## a-SiO₂ (normal density, bond-switching model), one CH4 molecule, at one cell's bottleneck, in a ring of 7 Si and 7 O atoms, centred 2.22 Å from the nearest atom of the undisturbed glass, closest contact H to O 2.11 Å, at the transition state
r2SCAN+rVV10 results
remark: the glass is a bond-switching model
total Bader charge of the molecule: 0.01 e
largest bond distance within the molecule: 1.084 angstrom
largest single-atom displacement of the glass network: 0.46 angstrom
glass strain energy: 0.55 eV